Simulation summary

CuFe₂CrS₅ in Pm by DFT (r2SCAN) → largest atomic moment 3.46 μB, magnetisation 0.00 T, size of the spin polarisation at Fermi level 0.0 %, lead of parallel spins over the best other order -188 meV per magnetic atom